BaPb5HfO8 in Immm; HSE06 hybrid DFT; calculated bandgap 1.68 eV
MgCd2ZnS4 in R3m; GGA-PBEsol; conduction-band effective mass 0.17 m₀
RuRhCoAl in P3m1, trigonal; GGA-PBEsol; total magnetic moment per atom 0.55 μ_B/atom
Pd₁₂AuIn₃ in P4/mmm, tetragonal, neutral Pd monovacancy (site 3 of 5), 32-site supercell, all Δμ = 0 relative to the elemental phases; rev-vdW-DF2 (remark: doubtful: it includes the strain energy of another functional's geometry); formation enthalpy 1.08 eV
Pd₃Tl₂SeS in R3m, rhombohedral; r2SCAN meta-GGA; polycrystalline shear wave velocity 1.290 km s⁻¹; elastic Debye temperature θ_D 157.8 K
LaPtSi₂ in Cmcm, orthorhombic; r2SCAN meta-GGA; atomic volume 19.7 Å^3/atom
Lu₂S₂Te(010) in Immm, orthorhombic, 7.8-Å-thick slab; HISS; calculated direct gap E_g,dir 3.129 eV
CsAlTe₂(100) in I4/mcm, tetragonal, 13.5-Å-thick slab; vdW-DF3-opt2; E_vac − E_CBM 3.25 eV
TiTaSi in P31m, trigonal; optB86b-vdW (remark: doubtful: the average over energy may be far from the value at the Fermi level itself, and can even change the other way); density of states N(E) averaged over approximately E_F ± 0.4 eV 0.797 states/eV per atom
BaAsP₂ in P-1, triclinic; GGA-PBEsol (remark: doubtful: the gap is so narrow that the bands may be inverted); conduction-band effective mass 0.41 m₀
palmierite-type Sr₃V₂O₈, substitutional Ce impurity at the vanadium site, 1 of 4 replaced; GGA-PBEsol; a 5.645 Å; cell parameter along the c axis 20.58 Å; doped-site bond distance d_avg, averaged over the 4 nearest neighbours 2.014 Å; relative change in volume per atom 5.012 %
LaHO₂ in P2₁/m, monoclinic; HSE06 hybrid DFT; calculated bandgap 5.47 eV